Simulation summary

crystal & symmetry & functional & remark & result \\
\hline
IrNiGe & P4/nmm & DFT (PBE) & doubtful: it includes the strain energy of another functional's geometry & E_f -0.13 eV/atom \\
ScAgOSe & I41md & MACE-MPA-0+D3(BJ) (machine-learned potential) & - & lowest zone-centre optic mode frequency (negative when imaginary) -242.4 cm^-1 \\